When Ir at the As position in monoclinic As₂Se₃ (Wyckoff position 4e, coordinated by 3 Se at 2.43 Å on average) is calculated with DD-RSH-CAM, the distance from the Ir atom to its nearest neighbour, As (charge -2) is 2.44 Å, the displacement of the Ir atom from the lattice site (charge -2) is 1.29 Å, the distance from the Ir atom to its nearest neighbour, As (charge -3) is 2.40 Å and the displacement of the Ir atom from the lattice site (charge -3) is 1.31 Å.

When the attack of the HO₂⁻ anion on the Si-N bond of the silicon nitride model cluster Si(OH)₂F-NHSiH₃ in aqueous solution, cleaving it with the O-O bond of the anion preserved (3 additional explicit H₂O, etchant at 1 mol L⁻¹, associative reaction path) is calculated with ωB97M-V/C-PCM//B3LYP-D4 (remark: this method missed its lab check), the Gibbs energy of the reactant complex relative to the separated reactants (25 °C) is -25.2 kJ/mol, the Gibbs energy of the first transition state relative to the separated reactants (Si-O forms, 25 °C) is -0.7 kJ/mol, the Gibbs energy of the first intermediate relative to the separated reactants (adduct, 25 °C) is -22.9 kJ/mol, the Gibbs energy of the second intermediate relative to the separated reactants (adduct, 25 °C) is 9.5 kJ/mol, the Gibbs energy of the third transition state relative to the separated reactants (Si-N breaks, 25 °C) is 10.4 kJ/mol and the Gibbs energy of the product complex relative to the separated reactants (25 °C) is -44.5 kJ/mol.

When Zn_2 on fully CH₃-terminated Si(111) (one CH₃ on each top Si atom) (most stable isomer not lying flat on the surface) is calculated with r2SCAN+rVV10, the shortest Zn-Zn distance within the cluster is 2.92 Å, the shortest distance to a surface H atom is 3.09 Å, the net Bader charge on the cluster is 0.02 e, the net Hirshfeld spin moment on the cluster is 0.0 μB and the adhesion energy against the free cluster frozen in this shape (positive if bound) is 0.14 eV.

When a surface Co atom (bonded to 9 Co, and to Cl of the adsorbate; 0.1 Å above the adsorbate-free surface's top heavy atom; one of 4 alike) beside intact adsorbed WCl5 on adsorbate-free Co (0001) facet (surface concentration Γ = 1.19 nm⁻²) is calculated with r2SCAN ΔSCF on r2SCAN+rVV10 geometries (remark: its lab check passed, but had no case like this; about the mean of a spin-split line), the core-level Co 2p3/2 binding-energy shift (relative to the substrate's own line) is -0.20 eV, the initial-state part of the Co 2p3/2 shift (relative to the substrate's own line) is -0.18 eV and the final-state (screening) part of the Co 2p3/2 shift (relative to the substrate's own line) is -0.02 eV.